Simulation summary

We ran DFT-r2SCAN on ordered Hf$_{0.5}$Zr$_{0.5}$Ni$_{2}$In (P$\bar{6}$m2) and found that its formation energy from the elements is -0.42 eV/atom.

When Ti$_{2}$Nb$_{3}$Si$_{4}$ (P2$_{1}$/c) is calculated with DFT-r2SCAN, the formation energy from the elements is -0.74 eV/atom.

When YInSnCl6 (P312) is calculated with r²SCAN+rVV10, the formation energy from the elements is -1.79 eV/atom.

We ran DFT-r2SCAN on BaMg$_{4}$Ge$_{3}$ (P4/mmm) and found that its formation energy from the elements is -0.49 eV/atom.

When Rb$_{2}$BiNpO$_{6}$ (Fm$\bar{3}$m) is calculated with DFT-r2SCAN, the formation energy from the elements is -2.19 eV/atom.

We ran DFT-r2SCAN on CdZr4(PO4)6 (R-3) and found that its formation energy from the elements is -2.88 eV/atom.

When ordered TlCuSe$_{0.5}$S$_{1.5}$ (C2) is calculated with DFT-r2SCAN, the formation energy from the elements is -0.32 eV/atom.

We ran r²SCAN+rVV10 on LiUI$_{6}$ (C2) and found that its formation energy from the elements is -1.02 eV/atom.

When Mg$_{14}$AlCrO$_{16}$ (Pmmm) is calculated with r²SCAN+U, the formation energy from the elements is -2.89 eV/atom.

When Cs$_{2}$U$_{3}$RuO$_{12}$ (R$\bar{3}$m) is calculated with DFT-r2SCAN, the formation energy from the elements is -2.77 eV/atom.

We ran DFT-r2SCAN on YZr$_{2}$Zn$_{6}$ (P6/mmm) and found that its formation energy from the elements is -0.36 eV/atom.

We ran DFT-r2SCAN on NdNiSb$_{2}$ (P4/nmm) and found that its formation energy from the elements is -0.81 eV/atom.